Simulation summary

* GaN(0001) surface with three Cl atoms per four surface Ga atoms, surface Ga atom (bonded to 3 N and Cl; 2.1 Å below the surface's top heavy atom; one of 12 alike): r2SCAN+rVV10 (remark: the slab has an unscreened polarization field) shortest Ga–N bond 1.94 angstrom, maximum bond distance r_max(Ga–N) 1.96 angstrom, bond length d(Ga-Cl) 2.29 angstrom